Calculated properties

crystal  space group  system  method  remark  result
TiP-type zirconium monoarsenide  -  substitutional Si on the As site (SiAs) (site 1 of 2), 1 out of 16  PBEsol  -  density of states within about 0.4 eV of the Fermi level 0.334 states/eV per atom
PbSiGe2  R3m, rhombohedral  -  WC  -  density of states within about 0.4 eV of the Fermi level 0.186 states/eV per atom
SbAs  R3m  neutral As vacancy, 32-atom cell  LAK  -  density of states within about 0.4 eV of the Fermi level 0.251 states/eV per atom
AlB2-type lutetium disilicide  -  -  optB88-vdW  -  density of states within about 0.4 eV of the Fermi level 0.481 states/eV per atom
Hf2S2SeTe  P3m1  -  PBEsol  doubtful: the average over energy may be far from the value at the Fermi level itself, and can even change the other way  density of states within about 0.4 eV of the Fermi level 0.234 states/eV per atom
TaCoSb  F-43m  -  PBEsol  doubtful  density of states within about 0.4 eV of the Fermi level 1.030 states/eV per atom
TaNbC2  P-6m2, hexagonal  -  r²SCAN  -  density of states within about 0.4 eV of the Fermi level 0.715 states/eV per atom
Mo2Ta2S7Se  P3m1, trigonal  neutral Mo vacancy defect (VMo) (site 2 of 2), supercell of 36 atoms  SCAN  -  density of states within about 0.4 eV of the Fermi level 0.366 states/eV per atom
ZrTiInC  P-6m2  -  r²SCAN  -  density of states within about 0.4 eV of the Fermi level 0.313 states/eV per atom
ZnAl  R-3m, rhombohedral  -  PBE  -  density of states within about 0.4 eV of the Fermi level 0.327 states/eV per atom
WNbS3Te  P3m1, trigonal  -  PBE+D3(BJ)  doubtful  density of states within about 0.4 eV of the Fermi level 0.485 states/eV per atom
tungsten mononitride  P6_3/mmc, hexagonal  (10-10) surface plane, 4.9 Å thick film  PBEsol  -  density of states within about 0.4 eV of the Fermi level 0.453 states/eV per atom
ScVC2  R-3m  Ti substituting for Sc, 14.3% Ti  PBE  -  density of states within about 0.4 eV of the Fermi level 0.277 states/eV per atom
HfTa2C3  I4/mmm, tetragonal  neutral Ta antisite on the Hf site (TaHf), supercell of 30 atoms  PBE  -  density of states within about 0.4 eV of the Fermi level 0.294 states/eV per atom
6R-TaS2  R3m  -  r²SCAN  -  density of states within about 0.4 eV of the Fermi level 0.511 states/eV per atom
ZrMn4Al8  I4/mmm, tetragonal  substitutional Ga on the Al site (GaAl) (14-fold site), Ga doping level: 6.25%  TPSS  -  density of states within about 0.4 eV of the Fermi level 0.618 states/eV per atom
TaNbC  P3m1, trigonal  -  AM05  doubtful: the average over energy may be far from the value at the Fermi level itself, and can even change the other way  density of states within about 0.4 eV of the Fermi level 0.386 states/eV per atom
TaW3S8  -  nanosheet  PBE  -  density of states within about 0.4 eV of the Fermi level 0.290 states/eV per atom
TaNb3C4  Pm-3m  neutral Nb vacancy, 32-atom cell  PBEsol  doubtful: the k-mesh, or the interpolation on it, may be too coarse  density of states within about 0.4 eV of the Fermi level 0.334 states/eV per atom
4H-niobium diselenide  -  substitutional S on the Se site (SSe) (site 2 of 4), 1 out of 24  PBE+D3(BJ)  doubtful  density of states within about 0.4 eV of the Fermi level 0.707 states/eV per atom
Be2MnCo  Fm-3m  neutral Mn vacancy, 32-atom cell  PBEsol  -  density of states within about 0.4 eV of the Fermi level 0.527 states/eV per atom; spin polarisation near the Fermi level -31.81 %; net spin moment of the cell 21.65 μB; largest spin moment on one atom 2.791 μB
NbMoS2Se2  P-6m2  Sb substituting for Mo, 1 in 4  TPSS  doubtful: the cells may differ in a second way, such as a distortion that only some of them made, so their differences needn't come from the stated change  density of states within about 0.4 eV of the Fermi level 0.562 states/eV per atom
SrInAl2Sb  P3m1, trigonal  substitutional Sn on the In site (SnIn), Sn doping level: 25%  PBEsol  -  density of states within about 0.4 eV of the Fermi level 0.326 states/eV per atom
TiRu2Al  P4/mmm, tetragonal  -  PBEsol  -  density of states within about 0.4 eV of the Fermi level 0.549 states/eV per atom